Computed values

GGA-PBEsol run on BiCo₂F₉ (space group P321, No. 150), substitutional oxygen on the fluorine site (next to 1 Co), 1/27 substitution (remark: not the ground state) finished: substitution energy = 2.04 eV
LDA run on ordered Mg₀.₅Zn₀.₅SiP₂ (space group I4̄, No. 82), substitutional selenium on the phosphorus site, 1/16 substitution (remark: doubtful: it includes the strain energy of another functional's geometry) finished: substitution energy = 0.61 eV